Calculated properties

1. freestanding (011)-oriented antipolar Pbca ZrO2 thin film with a thickness of 8 cation layers, hkl in the 10.1 × 5.3 × 5.1 Å cell setting, 6 H2O/74 Å² adsorbed on each face: r2SCAN+rVV10 (remark: not checked against measurements; sensitive to the arrangement of H; the k-mesh can miss a band edge) energy from the valence band maximum to the vacuum level (average of both surfaces) 5.96 eV, electron affinity E_vac − EC (avg. of both sides) 1.69 eV, calculated band gap (counting any surface states) 4.27 eV
2. freestanding (210)-oriented antipolar Pbca HfO2 thin film with a thickness of 7 cation layers, orientation given in the axes of a 10.0 × 5.2 × 5.0 Å cell, both faces clean: one-shot HSE06 on r2SCAN+rVV10 orbitals and geometries (remark: not checked against measurements; the k-mesh can miss a band edge) ionisation energy I measured to the upper of the slab's two vacuum levels 6.33 eV, E_vac − E_VBM at the surface with the lower E_vac 6.22 eV, electron affinity of the surface with the higher vacuum level 1.52 eV, EA (lower-vacuum-level face) 1.41 eV, calculated band gap (counting any surface states) 4.80 eV
3. polar o-phase (Pca21) Hf0.5Zr0.5O2 (110) film with 8 layers of metal ions and vacuum on both sides, polar axis: c, ordering: alternate Hf and Zr planes, adsorbate loading per face: 5 H2O per 37 Å²: r2SCAN+rVV10 (remark: the same calculation in HSE06 missed its lab check; some molecules are loosely bound and turn easily; sensitive to the arrangement of H; the k-mesh can miss a band edge) bulk-referenced ionization potential (average of the two surfaces) 5.75 eV